Computed values

r2SCAN+rVV10 gives an unsupported w-ZnO(10-10) film (P6_3mc, 6 cation layers) ((2×1) cell, 1 NH3(ads)/34 Å² on each side) (remark: not checked against measurements; sensitive to the arrangement of H; the k-mesh can miss a band edge) an electron affinity (from the bulk band edge, face with the higher vacuum level) of 2.90 eV and an electron affinity (from the bulk band edge, face with the lower vacuum level) of 2.87 eV.
RPA on r2SCAN's orbitals predicts that an extra Na atom in organosilicate glass (SiCOH) with one methyl group to each Si (charge +1, mean over cells) (remark: not checked against measurements; the glass is a bond-switching model; from 1 of 3 cells) has a change from r2SCAN in the barrier to migrate 10 Å from its lowest site of 0.01 eV.